First-principles data

formula	space group	system	functional	remark	result
AgBGe	P6_3/mmc	-	MACE-MPA-0 (machine-learned potential)	doubtful: it relaxed to a cell whose proportions differ from the given one's by over 8%	formation energy 0.48 eV per atom
Ga4C3	R-3m	-	SevenNet-0 (machine-learned potential)	-	formation energy 0.43 eV per atom
calcium disulfide	I4/mmm	-	DFT-LDA	-	mean electron effective mass 0.54 electron masses
MgCdSn2O6	R3	+2% uniaxial strain along [1-100]	GGA-PBEsol	-	mean transverse strain -0.657 %
ZrSi3O8	R3m	at 1.5 GPa	rigid-ion Morse (force field)	-	volume 20.2 Å³ per atom
PdAg2Cu3Sn2	Pm	-2.4% strain along [100], no Poisson relaxation	DFT-LDA	doubtful	energy relative to the unstrained cell 5.058 meV/atom
SnSiO4	P2	-0.75% uniaxial strain along [010]	GGA-PBEsol	-	energy relative to the unstrained cell 0.174 meV/atom; uniaxial stress, positive in tension -0.209 GPa
La2FeScO6	P4/mmm	at 5 gigapascals	AM05	-	density of states within about 0.2 eV of the Fermi level 0.372 states/eV per atom; spin polarisation near the Fermi level -76.28 %
Pb3HfZr2O9	Cmmm	-	r²SCAN	-	formation energy -2.75 eV per atom
tetragonal Ruddlesden-Popper Sr3Hf2O7	I4/mmm	-2.4% uniaxial strain along [110]	GGA-PBE	-	mean electron effective mass 0.51 electron masses
ordered CdS0.6Se0.4	R3m	-	PET-OMat-S (machine-learned potential)	-	volume 27.6 Å³ per atom
monoclinic hafnia	P2_1/c	(001) biaxial strain, ε∥ = +2%, ε⊥ = 0	GGA-PBE	-	mean electron effective mass 1.54 electron masses
WNbO4	P-6m2	-	DFT-LDA	-	calculated band gap 0.00 eV
MoVS2Se2	P3m1	ε_biax = +2.4% in the (0001) plane	r2SCAN+rVV10	-	net magnetic moment 0.17 μB per atom
Ba3Zr2HfO9	P-3m1	-	MACE-MPA-0 (machine-learned potential)	-	formation energy -3.43 eV per atom
tin carbide	P6_3mc	-	RPBE	-	volume 17.1 Å³ per atom